Simulation summary

* ZnTa2N4 in I4_1/amd, Ga incorporated on the Zn sublattice (GaZn), on 1 of 4 sublattice sites: HSE06 calculated largest eigenvalue gap in the neighborhood of the Fermi level 1.049 eV, calculated energy gap between occupied and unoccupied states 0.000 eV